TASK gives an interstitial H atom close to the interface between SiO2 and Si(001) (model no. 2) (d = 7.3 Å into Si from interface 1, 2-fold Si coordination for q = +1, 1-fold for q = -1) (remark: one site in one model; shallow levels aren't counted; its depth differs with its charge) a most stable defect charge state with the Fermi energy at the top of the silicon valence band of 1 e and an equilibrium defect charge for the Fermi level at E_C of Si of -1 e.

HSE06 on r2SCAN geometries gives an O atom (bonded to 3 Ga; 3.00 Å from the defect) at interstitial H (charge -1; as a hydroxyl; nearest metals Ga at 2.5 Å, Ga at 2.6 Å, Ga at 2.6 Å, Ga at 2.7 Å and Ga at 2.8 Å) in amorphous gallium-zinc oxide (5:1 Ga:Zn) (remark: such values missed their lab check; a learned potential made the glass; metals trap two of the electrons, and in HSE06 such forms are almost never as stable as charge +1) an electric quadrupole coupling constant C_Q of the O-17 nucleus of 4.57 MHz.

HSE gives Sn replacing Te (Sn_Te) in CdTe (remark: a charge may not be stable; a further charge may be stable) a most positive stable charge state of 4 e and a lowest thermodynamically stable charge state of -2 e.

ωB97M-V//ωB97X-D3(BJ) predicts that gaseous HfCl2(NH2) (name: amidodichlorohafnium) (remark: not checked against measurements) has a vertical ionisation energy (VIE) of 7.30 eV, an AIE of 7.09 eV, a vertical electron affinity of 0.81 eV, an EA_ad of 0.94 eV and an E(neutral) − E(anion) at the anion's equilibrium geometry of 1.15 eV.

LAK on r2SCAN geometries predicts that an O atom (bonded to 4 Zn; 2.76 Å from the defect) at an O vacancy holding one H (charge +1; as H on metal; the missing O was bonded to 1 In and 4 Zn; nearest metals Zn at 1.8 Å, Zn at 2.2 Å, In at 2.2 Å, Zn at 2.6 Å and Zn at 2.7 Å) in amorphous In-Zn oxide (In:Zn = 1:5) (remark: such values missed their lab check; a learned potential made the glass) has an electric quadrupole coupling constant C_Q of the O-17 nucleus of 1.88 MHz.

HSE gives In interstitial migration in cassiterite (O2Sn) (path: the lowest for long-range travel along one line, charge +3) (remark: a rival form or path lies close; not checked against measurements) a minimum eigenvalue of ΔP_ij = P_ij(saddle) − ⟨P_ij(ground state)⟩, averaged over orientations, P being the elastic dipole tensor (positive for expansion) of -0.8 eV, a second-largest eigenvalue of the migration dipole tensor P_sad − ⟨P_gs⟩, ground state averaged over its orientations, positive sign for dilation of 0.7 eV and a maximum eigenvalue of the elastic dipole difference P_saddle − ⟨P_gs⟩, with ⟨ ⟩ the average over orientations (positive = expansive) of 0.7 eV.

HSE06 on r2SCAN geometries gives an O atom (bonded to 4 In; 2.73 Å from the defect) at interstitial H (charge -1; as a hydroxyl; nearest metals Zn at 2.4 Å, Ga at 2.5 Å, In at 2.6 Å, In at 2.7 Å and In at 2.8 Å) in amorphous multicomponent oxide with In, Ga and Zn cations in a mole ratio of 5:1:3 (remark: such values missed their lab check; a learned potential made the glass; metals trap two of the electrons, and in HSE06 such forms are almost never as stable as charge +1) an electric quadrupole coupling constant C_Q of the O-17 nucleus of -2.53 MHz.

rev-vdW-DF2 gives EtCp/CoSi2(110) (Co/Si-terminated) (1.62 nm² surface supercell) a Φ(θ = 2.5 nm⁻²) of 3.44 eV, a mean Bader charge per adsorbate at 2.5 per nm² of -1.28 e, a Φ(θ = 3.1 nm⁻²) of 3.51 eV, a mean Bader charge per adsorbate at 3.1 per nm² of -1.65 e, a Φ(θ = 4.9 nm⁻²) of 3.80 eV and a mean Bader charge per adsorbate at 4.9 per nm² of -0.62 e.